{"formula": "Nb2PdSn", "sg": "Immm, no. 71", "xc": "r2SCAN+rVV10", "magnetic moment [μB/atom]": 0.0}
{"formula": "FeGe3S8F48", "sg": "C2/m, no. 12", "xc": "r2SCAN+rVV10", "remark": "the magnetic order is undecided", "magnetic moment [μB/atom]": 0.1}
{"formula": "Ca3Ni3(AsO4)4", "sg": "P2_1/c, no. 14", "xc": "r2SCAN+U", "magnetic moment [μB/atom]": 0.0}
{"formula": "Bi24NbSb7Se48", "sg": "P1", "xc": "r2SCAN+rVV10", "remark": "the magnetic order is undecided", "magnetic moment [μB/atom]": 0.0}
{"formula": "Zr4Ir2N", "sg": "Fd-3m", "xc": "DFT-r2SCAN", "magnetic moment [μB/atom]": 0.0}
{"formula": "Co3Ni8", "sg": "C2/m, no. 12", "xc": "DFT-r2SCAN", "magnetic moment [μB/atom]": 1.0}
{"formula": "ordered ErTe0.5S0.5", "sg": "R3m, no. 160", "xc": "r2SCAN+rVV10", "remark": "4f moments left out", "magnetic moment [μB/atom]": 0.0}
{"formula": "K3Nb(O2)4", "sg": "I-42m", "xc": "DFT-HSE06", "magnetic moment [μB/atom]": 0.0}
{"formula": "FeNiSi", "sg": "Pnma, no. 62", "xc": "DFT-r2SCAN", "magnetic moment [μB/atom]": 0.0}
{"formula": "TiCu4", "sg": "Pnma", "xc": "DFT-r2SCAN", "magnetic moment [μB/atom]": 0.0}
{"formula": "NdMgNi4H4", "sg": "Pmn2_1, no. 31", "xc": "DFT-r2SCAN", "remark": "4f moments left out", "magnetic moment [μB/atom]": 0.0}
{"formula": "In3AsSe3", "sg": "R3m, no. 160", "xc": "r2SCAN+rVV10", "magnetic moment [μB/atom]": 0.0}
{"formula": "In24WSi23O72", "sg": "C2, no. 5", "xc": "DFT-r2SCAN", "remark": "the magnetic order is undecided", "magnetic moment [μB/atom]": 0.0}
{"formula": "RhMo7(P2O7)8", "sg": "P-1", "xc": "r2SCAN+U", "remark": "the magnetic order is undecided", "magnetic moment [μB/atom]": 0.1}
{"formula": "TbCo2Ni3", "sg": "Cmmm, no. 65", "xc": "DFT-r2SCAN", "remark": "4f moments left out", "magnetic moment [μB/atom]": 0.8}
{"formula": "cubic ScB12", "xc": "r2SCAN+rVV10", "magnetic moment [μB/atom]": 0.0}
{"formula": "CuV2S4", "sg": "P3m1, no. 156", "xc": "r2SCAN+rVV10", "magnetic moment [μB/atom]": 0.0}
{"formula": "SmCr4Al8", "sg": "I4/mmm", "xc": "r2SCAN+rVV10", "remark": "4f moments left out", "magnetic moment [μB/atom]": 0.0}
{"formula": "CrMo7S16", "sg": "P-6m2", "xc": "r2SCAN+rVV10", "magnetic moment [μB/atom]": 0.0}
{"formula": "Mg3Zn12GeTe16", "sg": "I-4m2, no. 119", "xc": "HSEsol", "magnetic moment [μB/atom]": 0.0}
{"formula": "RhSn2", "sg": "I4/mcm, no. 140", "xc": "r2SCAN+rVV10", "magnetic moment [μB/atom]": 0.0}
{"formula": "Hf2GaSbP2", "sg": "P-4m2", "xc": "r2SCAN+rVV10", "magnetic moment [μB/atom]": 0.0}
{"formula": "LiAuGa", "sg": "P6_3/mmc, no. 194", "xc": "DFT-r2SCAN", "magnetic moment [μB/atom]": 0.0}
{"formula": "NbAu", "sg": "Cmme, no. 67", "xc": "DFT-r2SCAN", "magnetic moment [μB/atom]": 0.0}
{"formula": "CsInF3", "sg": "Fm-3m, no. 225", "xc": "DFT-r2SCAN", "magnetic moment [μB/atom]": 0.0}
{"formula": "La3Ga8", "sg": "Immm, no. 71", "xc": "DFT-r2SCAN", "magnetic moment [μB/atom]": 0.0}
{"formula": "Ba2LaPd9", "sg": "R-3m, no. 166", "xc": "DFT-r2SCAN", "magnetic moment [μB/atom]": 0.0}
{"formula": "CaPb2O2Br2", "sg": "Pnma", "xc": "optB86b-vdW", "magnetic moment [μB/atom]": 0.0}
{"formula": "NaCaAsO4", "sg": "Pnma", "xc": "DFT-r2SCAN", "magnetic moment [μB/atom]": 0.0}
{"formula": "Hg2CdSeS2", "sg": "I-4m2, no. 119", "xc": "r2SCAN+rVV10", "magnetic moment [μB/atom]": 0.0}
{"formula": "stibioclaudetite (SbAsO3)", "sg": "P2_1/c, no. 14", "xc": "r2SCAN+D4", "magnetic moment [μB/atom]": 0.0}
{"formula": "Ba6Zn2Ga", "sg": "I4/mmm, no. 139", "xc": "r2SCAN+rVV10", "remark": "the magnetic order is undecided", "magnetic moment [μB/atom]": 0.0}